{"formula": "amorphous In-Ga oxide (In:Ga = 3:1)", "case": "In atom (bonded to 5 O; 3.93 Å from the defect) at interstitial H (charge -1; as H on metal; nearest metals In at 1.9 Å, In at 1.9 Å, In at 2.4 Å, In at 3.1 Å and In at 3.2 Å)", "xc": "r²SCAN", "remark": "not checked against measurements; a learned potential made the glass; usually not the lowest form at this charge; without the cell's charged background, about 0.2 eV higher per unit of positive charge; with the core hole its sign may differ", "In 1s binding energy shift in the initial-state approximation, relative to the In mean in the pristine film [eV]": 0.14, "In 1s BE shift (initial state only, same atom, defective minus pristine) [eV]": -0.14}
{"formula": "Ni(PF3) adsorbed on Ni-terminated δ-Ni2Si(100) (axes b < a < c) precovered with 1.9 PF3 per nm²", "case": "periodic surface cell of 1.05 square nanometres", "xc": "rev-vdW-DF2", "remark": "this method missed its lab check on clean surfaces", "formation energy (reference phases: Ni(s), HF(g), PH3(g), H2(g)) [eV]": -2.97, "ΔE_ads relative to the clean surface (positive = weaker adsorption) [eV]": 0.02}
{"formula": "aqueous SiH2(GeH3)-GeH3 + F⁻ reaction (Si–Ge cleavage, SiGe cluster model)", "case": "4 additional explicit water molecules, 1 M etchant, associative mechanism", "xc": "r2SCAN-D4/SMD//B3LYP-D4", "remark": "this method missed its lab check", "G(reactant complex) − G(separated reactants) at 25 °C [kJ mol⁻¹]": 25.8, "G_rel of the 1st TS (forming Si–F bond, 25 °C, zero at separated reactants) [kJ mol⁻¹]": 53.2, "G(first intermediate, adduct) − G(separated reactants) at 25 °C [kJ mol⁻¹]": 44.0, "relative Gibbs energy ΔG of INT2 (bond cleaved, incoming group bound to the central atom, 25 °C, separated reactants as zero) [kJ mol⁻¹]": 66.7, "ΔG(isolated reactants → IM3) at 25 °C (bond broken and new group on the center in IM3) [kJ mol⁻¹]": 71.1, "Gibbs free energy change at 25 °C from the separated reactants to transition state 4 (H-transfer step) [kJ mol⁻¹]": 71.3}
{"formula": "hydrogenated amorphous silicon, with 10% H (modelled as H12Si108)", "case": "reaction Si-H + NH3 → Si-NH2 + H2 of one molecule with one Si-H bond, at one 1.5 Å bond picked for a low transition state, with the attacked Si bonded to H at 1.50, Si at 2.35, Si at 2.36 and Si at 2.38 Å, and the leaving H to 1 Si, at the transition state", "xc": "r2SCAN+rVV10", "remark": "a learned potential made the glass; other bonds change too; the highest of 2 saddles", "Bader charge on Si at the site of attack [e]": 0.42, "Bader charge q(H) of the leaving atom [e]": -0.67, "q_Bader(N of the molecule) [e]": -1.46, "Bader charge q(H) of the transferred atom [e]": 0.49}
{"formula": "dissociation of adsorbed SiHCl3 into adsorbed SiHCl2 and Cl on Co/Si-terminated CoSi(100) with 20.5 preadsorbed Co atoms per nm²", "case": "periodic surface cell of 1.17 square nanometres", "xc": "rev-vdW-DF2", "remark": "further bonds break past the saddle", "Si-Cl separation at the saddle point for the dissociating bond [angstrom]": 2.13, "transition-state imaginary-mode wavenumber with immobile slab atoms, sign dropped [cm⁻¹]": 135, "net Bader charge of the adsorbate at the transition state [e]": -0.17, "zero-point energy contribution to the forward activation barrier [eV]": -0.02}
{"formula": "HBr/Si(111)-(2×2) (adatoms plus rest atoms) at 7.8 HBr nm⁻², from the clean surface", "case": "removal of one surface atom as SiBr4(g), in-plane supercell area: 1.53 nm2", "xc": "rev-vdW-DF2//r2SCAN+rVV10", "remark": "not checked against measurements; a rebuilt layer, which a real surface needn't reach; an upper bound", "ΔE_removal at the most favorable site found, with any ligands drawn from the surface [eV]": 1.39}
{"formula": "amorphous mixed oxide of indium, gallium and zinc in the atomic proportions 2:3:1", "case": "O atom (bonded to 1 In and 2 Ga at 1.86 to 2.16 Å), quenched sample no. 7, free of defects", "xc": "HSE06 on r2SCAN geometries", "remark": "such values missed their lab check; a learned potential made the glass", "C_Q(¹⁷O) [MHz]": 5.63}
{"formula": "the reaction AlH3(N(CH3)3)* → AlH3* + N(CH3)3* on Al/Rh-terminated RhAl(110) precovered with 3.0 PF3 per nm²", "case": "1.01 nm² cell", "xc": "harmonic transition-state theory on rev-vdW-DF2", "remark": "this method missed its lab check on clean surfaces' barriers; no saddle, and the path may rise further; may be too fast, as any rise to the separated fragments isn't counted", "decadic logarithm of the forward rate coefficient in s⁻¹ at 200 °C": 1.5, "decadic logarithm of the forward rate coefficient in s⁻¹ at 300 °C": 3.8, "decadic logarithm of the forward rate coefficient in s⁻¹ at 400 °C": 5.5, "log10 of the reactive uptake coefficient at 300 °C, excluding site blocking by the layer": 0.0}